Formula  Case  Method  Remark  Carbon–fluorine bond length [Å]  Shortest C–C bond [Å]  max. C-C bond distance [Å]  Vertical distance above the highest heavy atom of the adsorbate-free surface [Å]
TiN(100) (clean surface)  C atom (bonded to F and 2 C; one of 2 alike) of intact adsorbed hexafluorobutadiene, coverage 0.86 per nm²  r2SCAN+rVV10  partly dissociated, with a bond stretched by over 18%; at best metastable, as a reacted form is lower  1.34  1.35  1.48  3.2